compound, space group, case, method, remark, result
gaseous Hf(OiPr)⁺, -, "singlet, cation of: isopropoxohafnium", ωB97M-V//ωB97X-D3(BJ), -, relative electronic energy of the triplet (singlet = 0) 0.67 eV
Mo(110) (clean surface), -, "reaction MoCl5 → MoCl4* + Cl* at a full inhibitor layer of 2,2,6,6-tetramethyl-3,5-heptanedione (enol) (bound by Hthd → C11H19O2* + ½ H2; 1.3 per nm²), at a gas pressure of 10 Pa, in a 1.54 nm² simulation cell", transition-state theory on optB88-vdW//r2SCAN+rVV10, not checked against measurements; an upper limit; with estimated vibrations, log10 of the reaction probability per surface collision at 400 °C 0.0
NCCHO on the (111) surface of copper, -, -, rev-vdW-DF2, -, "d(N_ads–Cu_surf), shortest 1.95 Å; d(C_ads–Cu_surf), shortest 2.02 Å; adsorbate N–C bond length 1.26 Å; intra-adsorbate C–C bond length 1.47 Å; adsorbate C–H bond length 1.11 Å; adsorbate C–O bond length 1.23 Å"
the gas-phase dissociative ionization e⁻ + SiMe2Br2 → SiMeBr2 + CH3⁺ + 2 e⁻, -, -, CCSD(T)//ωB97X-D3(BJ), not checked against measurements, thermochemical threshold at 0 K 13.71 eV
the gas-phase dissociative ionization e⁻ + GaMePh → GaPh⁺ + CH3 + 2 e⁻, -, -, B2GP-PLYP-D3(BJ)//ωB97X-D3(BJ), not checked against measurements, thermochemical threshold at 0 K 8.97 eV
one He atom on free-standing graphene with a six-atom hole (one ring) whose 6 rim atoms each carry one H, -, -, r2SCAN+rVV10, -, ΔZPE at the permeation transition state relative to the gas phase 0.055 eV
atomic O on CO-precovered Rh(111) (5.7 CO/nm²), -, simulation cell of 1.57 nm² in the surface plane, r2SCAN+rVV10//rev-vdW-DF2, the same calculation in rev-vdW-DF2 missed its lab check on clean surfaces; the slab's lower magnetic state isn't used; the clean surface's cell may differ in width, weakening of adsorption relative to the clean surface (positive if weaker) 0.23 eV
hexagonal Ru7B3, "P6_3mc, #186", after r2SCAN structural relaxation, PBEsol, -, G/A (ballistic) across (0001) 0.569 ×10¹⁵ S/m²; G/A (ballistic) across (10-10) 0.463 ×10¹⁵ S/m²; G/A (ballistic) across (11-20) 0.465 ×10¹⁵ S/m²; G/A (ballistic) across (10-11) 0.556 ×10¹⁵ S/m²
W, Im-3m, "free-standing 1.28 nm diameter [110] nanowire, 36 atoms per repeat", r2SCAN, "not checked against measurements; magnetic here, unlike the bulk, perhaps spuriously", energy per atom relative to the bulk crystal at 0 K 1.229 eV per atom; excess energy normalized by the nominal surface area at 0 K 3.94 J/m2
GaO + I channel of gas-phase GaOI dissociation, -, -, ωB97M-V//ωB97X-D3(BJ), not checked against measurements, dissociation energy at 0 K 2.37 eV
the transition state of the gas-phase protolysis MoOCl4 + CH3OH → MoO(CH3O)Cl3 + HCl, -, singlet path, ωB97X-D3(BJ), -, breaking Mo–Cl bond length 2.77 Å; Mayer bond index of the breaking Mo···Cl bond 0.50; breaking H–O bond length 1.25 Å; Mayer bond index of the breaking H···O bond 0.35; incipient Mo–O bond distance 2.00 Å; MBO(Mo···O) for the bond being formed 0.67
AuCl⁺ formation via neutral loss of NH3 from AuCl(NH3)⁺ in the gas phase, -, -, ωB97M-V//ωB97X-D3(BJ), not checked against measurements, ΔE of dissociation at 0 K 3.09 eV